Task: estimate the hybrid DFT (HSE06) result for tetragonal LaEu4Ba (P4/mmm).
Answer: polycrystalline transverse sound velocity 1.220 km s⁻¹ and ΘD (elastic) 108.4 K

Q: What does DFT (r2SCAN) give for tetragonal ordered SrSe0.8Te0.2 (I4/m)?
A: The hole effective mass (harmonic mean over directions) is 0.458 m₀.

Task: estimate the hybrid DFT (HSE06) result for Mn2C (I4/mcm) (remark: doubtful: it relaxed to a cell whose proportions differ from the given one's by over 8%).
Answer: calculated bandgap 0.00 eV

Task: estimate the DFT (r2SCAN) result for tetragonal ordered Ta0.6Nb0.4 (I4/mmm).
Answer: ρ × λ parallel to the c axis 4.968 10⁻¹⁶ Ω m²

Q: What does PET-OMat-S (machine-learned potential) give for Na6Ga2As3P (Cm)?
A: The G_VRH is 10.36 GPa, the VRH Young's modulus is 27.05 GPa, the Poisson's ratio (Voigt–Reuss–Hill average) is 0.305, the longitudinal sound speed in the polycrystalline material is 3.530 km s⁻¹, the polycrystalline transverse sound velocity is 1.868 km s⁻¹ and the ΘD (elastic) is 213.0 K.

Task: estimate the r2SCAN+D3(BJ)-ATM result for hexagonal Cu5Pd (P-62m).
Answer: atomic volume 12.0 Å3/atom

Q: What does DFT-LDA give for triclinic ordered Hf0.5Zr0.5Pb2 (P-1)?
A: The calculated bandgap is 0.00 eV.

Q: What does PBE0 give for tetragonal In2Al2AsBi3 (P-4m2) (remark: doubtful: the run may have ended in a false, metastable or unconverged electronic or spin state)?
A: The calculated bandgap is 0.00 eV.